- Li2PbNpBr8 (P-1): r2SCAN+U calculated smallest valence-to-conduction band separation at the same k-point 1.57 eV, calculated SOC-corrected band gap 1.49 eV
- C10H8Cl3N3OS (P-1, no. 2): r2SCAN+rVV10 calculated smallest valence-to-conduction band separation at the same k-point 1.66 eV
- Fe2CrO5 (C2/c, no. 15): HSE06 calculated smallest valence-to-conduction band separation at the same k-point 2.10 eV
- YWO4Br (C2/m, no. 12): r2SCAN calculated smallest valence-to-conduction band separation at the same k-point 2.95 eV, calculated SOC-corrected band gap 2.56 eV